| crystal | space group | system | theory | remark | result |
|---|---|---|---|---|---|
| B1 neptunium monoselenide | - | - | HSE06 | - | magnetic moment per atom 2.06 Bohr magnetons per atom |
| Be12Au | I4/mmm | - | HSE06 | - | DOS near E_F (about ±0.4 eV) 0.192 states/eV per atom |
| Ca2ZrSnN4 | P2/m | - | r2SCAN | - | unit-cell edge length a 5.753 angstrom; b-axis lattice constant 3.295 angstrom; lattice parameter c 5.936 angstrom |
| (1 0 1)-oriented W3RuIr2 surface | P4/mmm | 8.0 Å thick layer | vdW-DF-C09 | - | E_vac − E_F 4.31 eV |
| ZrNbCAs | P-3m1 | neutral As-on-C antisite (next to 6 Zr), 32-atom cell | r2SCAN+D3(BJ)-ATM | - | DOS near E_F (about ±0.4 eV) 0.246 states/eV per atom |
| CuPd5Au6In4 | Fmmm | - | r2SCAN | - | calculated E_g 0.00 eV |
| La6CoTe2 | P31m | - | PBEsol | - | DOS near E_F (about ±0.4 eV) 1.020 states/eV per atom |
| (0 1 0)-oriented Al4PAsSb2 surface | Cm | 10.4 Å thick layer | HSE06 | - | calculated E_g 1.27 eV |
| (10-10)-oriented SrNiCu2Ga4 surface | R-3m | 4.7 Å thick layer | AM05 | - | E_vac − E_F 3.45 eV |
| Sc4CoSb | C2/c | neutral vacant scandium site (12-fold site), pure-element reservoirs, 24-atom supercell | LDA | doubtful: it includes the strain energy of another functional's geometry | formation enthalpy 2.21 eV |
| Ga4N3P | R3m | (11-20) surface, 6.7 Å film | PBEsol | - | ionisation energy 5.21 eV |
| Rb2PdBr3I | Amm2 | - | rMGGAC | - | effective mass of electrons 1.01 m_0 |